DFT results

V3Pd6CuAg2 in Cmmm
functional: r²SCAN
formation energy: -0.17 eV/atom

Zr3Pt2Ni in P21/m
functional: r²SCAN
formation energy: -0.95 eV/atom

tantalum niobium silicide (TaNb<sub>2</sub>Si<sub>2</sub>) in P4/mbm
functional: WC
remark: doubtful: it includes the strain energy of another functional's geometry
formation energy: -0.69 eV/atom

AlInSeS in Cm
functional: WC
remark: doubtful: it includes the strain energy of another functional's geometry
formation energy: -0.70 eV/atom

AgBS<sub>2</sub> in C2/c
functional: r²SCAN
formation energy: -0.34 eV/atom

HfH2Se2 in C2/m
functional: r²SCAN
formation energy: -0.92 eV/atom

Ga<sub>2</sub>ZnSe<sub>3</sub>Te in C2
functional: vdW-DF-cx
remark: doubtful: it includes the strain energy of another functional's geometry
formation energy: -0.51 eV/atom

Ni<sub>2</sub>V<sub>2</sub>Ba<sub>2</sub>As<sub>3</sub>P in C2
functional: PET-OMat-S (machine-learned potential)
formation energy: -0.74 eV/atom